DFT results

With r2SCAN meta-GGA, we obtain for O vacancy near the amorphous La2O3/amorphous HfO2 interface (1.2 Å into the amorphous La2O3 from interface 1, at a site bonded to 1 Hf + 3 La) (remark: one site in one model; includes a wider rearrangement of the stack; not converged with the cell's size; a lower structure may be missing; the same calculation in HSE06 missed its lab check) an effective correlation energy U (charge +1) of 0.33 eV.

With r2SCAN molecular dynamics, we obtain for the recoil ejection of Si from the surface of Br-terminated Si(100)-(2×1) (one Br per dimer atom) (kick along the outward normal to the Si atom, which has 4 Si-Si bonds to the surface and lies 3.31 Å below the highest atom, 1.18 nm² cell at 0 K, one trajectory after a recoil of 17.93 eV) a magnetic moment within the Si's atomic spheres (at 44.91 fs) of 0.16 μB, a magnetic moment within the Si's atomic spheres (at 55.17 fs) of 0.19 μB, a magnetic moment within the Si's atomic spheres (at 65.16 fs) of 0.25 μB, a magnetic moment within the Si's atomic spheres (at 75.88 fs) of 0.31 μB, a magnetic moment within the Si's atomic spheres (at 87.8 fs) of 0.36 μB and a magnetic moment within the Si's atomic spheres (at 100.85 fs) of 0.48 μB.

With ωB97X-V, we obtain for the gas-phase protonolysis TS for W(NH2)3Cl3 + NH3 → W(NH2)4Cl2 + HCl (singlet path, step 1 of 2) a W-Cl distance (bond that the reaction breaks) of 3.20 Å, a W-Cl Mayer bond order (bond that the reaction breaks) of 0.39, a H-N distance (bond that the reaction breaks) of 1.03 Å, a H-N Mayer bond order (bond that the reaction breaks) of 0.88, a W-N distance (bond that the reaction forms) of 2.25 Å and a W-N Mayer bond order (bond that the reaction forms) of 0.59.

Calculations on the reaction H2O(g) + Cl* → OH* + HCl(g) (exchange with a surface group; the molecule's H atom bonds to the surface group's Cl atom, and the rest of the molecule stays on the surface) at a surface Al atom on otherwise bare AlN(10-10) (a neighbouring N bears H, 1.23 nm² cell) with r2SCAN+rVV10 yield a zero-point correction to the adsorption energy before reaction of 0.00 eV and a zero-point correction to the reaction energy (from the separated reactants to the separated products) of -0.07 eV.

With harmonic transition-state theory on rev-vdW-DF2, we obtain for the reaction SiF3N(CH3)2* → SiF2N(CH3)2* + F* on Co/Si-terminated CoSi2(110) (remark: this method missed its lab check on barriers; the saddle is mainly another motion than the bond's breaking) a log10 of the forward rate constant in s⁻¹ (200 °C) of 6.1, a log10 of the forward rate constant in s⁻¹ (300 °C) of 7.1, a log10 of the forward rate constant in s⁻¹ (400 °C) of 7.9, a log10 of the backward rate constant in s⁻¹ (300 °C, per site at unit coverages) of 2.5 and a log10 of the reaction probability per collision from the gas (300 °C) of -6.2.

Calculations on interstitial Mg in Zn4SeS3 (space group P-43m) (an ordered alloy, with the pure elements as reservoirs) with HSE06 hybrid DFT (remark: a lower state may be missing; the guest may have taken a host atom's site; not checked against measurements) yield a formation energy with Fermi level at valence band top (charge 0) of 2.77 eV.

Calculations on an In atom (bonded to 5 O; 3.60 Å from the defect) at an O vacancy with one H 4.1 Å away (charge +1; as H on metal; the missing O was bonded to 2 Ga and 1 Zn; the metals nearest to the vacant site are Zn at 2.0 Å, Ga at 2.5 Å, Ga at 3.3 Å, In at 3.6 Å and In at 3.7 Å) in low-density amorphous structure of InGaZnO4 at 4.75 grams per cubic centimetre with LAK on r2SCAN geometries (remark: such values missed their lab check, which had only other elements; a learned potential made the glass; includes a lasting rearrangement of the glass) yield a quadrupole coupling C_Q of ¹¹⁵In of 86 MHz.

Calculations on the decomposition of surface-bound CH3CH(CH3)OH to surface-bound CH3CH(CH3)O and H on Mo(110) with 1.7 coadsorbed C6H6 per nm² (1.75 nm² cell) with r2SCAN+rVV10//rev-vdW-DF2 (remark: the same calculation in rev-vdW-DF2 missed its lab check on clean surfaces' barriers; any barrier to entering the layer is left out) yield an energy of the transition state relative to the gas-phase reactant of -0.80 eV.

With RPBE ΔSCF on r2SCAN+rVV10 geometries, we obtain for a surface Ti atom (bonded to H and 5 N; 0.1 Å above the adsorbate-free surface's top heavy atom) beside the adsorbed product of the step MeOH → OMe* + H* (MeOH dissociates at a bond to H) on clean TiN(100) (coverage 0.86 per nm²) (remark: its lab check passed, but had no case like this; the program warned about the relaxation's electronic state; its calibration, in a metal, may not carry over; the product may have lower forms) a core-level Ti 2p3/2 binding energy (from the Fermi level, calibrated to one measured line) of 454.97 eV.

With harmonic transition-state theory on RPBE//rev-vdW-DF2, we obtain for the reaction SiHCl3* → SiHCl2* + Cl* on Si-terminated tetragonal MoSi2(112) precovered with 8.1 CO per nm² (1.24 nm² cell) (remark: the surface itself rearranges; the layer rearranges into a lower form than its reference; an adsorbed state may be short-lived; the layer has a lower arrangement that the search missed; the barrier may be too high, as the path starts above the reactants' lowest state; counts from the reactant's rearranged layer; the top may be too high, as its layer is in a higher form than the reactant's; may include a further rebuilding of the surface; a lower path, on which other bonds change too, may exist; may be too fast, as any rise to the separated fragments isn't counted; the reactant is unbound in this method, so this means little) a log10 of the forward rate constant in s⁻¹ (200 °C) of -1.6, a log10 of the forward rate constant in s⁻¹ (300 °C) of 0.7 and a log10 of the forward rate constant in s⁻¹ (400 °C) of 2.4.

With DD-r2SCAN, we obtain for the Zn–vacancy complex (Zn_Ga–V_As) in GaAs (net spin 1 μB at charge +1 and 0 μB at charge 0, in a metastable form at charge 0) (remark: one charge is never the lowest (negative U); one vibration describes it poorly; from an extrapolated curve; such values missed their lab check) a Huang Rhys factor (charge +1, from the geometry of charge 0) of 67.

Calculations on a substitutional Ru impurity at the Zr site (Ru_Zr) in PbZrO3 (space group Pbam, no. 55) with r2SCAN with HSE06 band edges (remark: less sure for a partly filled d or f shell; the host's gap is unsure) yield a transition level above valence band (-2/-4) of 3.39 eV and a transition level below conduction band (-2/-4) of 0.46 eV.